Simulation summary

BiSbTe3 [R3m], isolated sheet, 2-layer-thick film / r2SCAN+D3(BJ) / calculated smallest direct gap: 0.724 eV
PdPt9Al6 [Pm], long dopant–dopant distance / MACE-MPA-0 (machine-learned potential) / interaction energy of the pair (negative for attraction): -0.009 eV